DFT-r2SCAN run on Au at the Σ9 (114)[1-10] symmetric tilt grain boundary in bcc Mo, most stable site, one solute atom per 0.84 nm² finished: shortest Au-Mo distance from the solute = 2.78 Å, Bader charge of the Au solute = -0.85 e, Voronoi volume of the Au solute = 19.9 Å³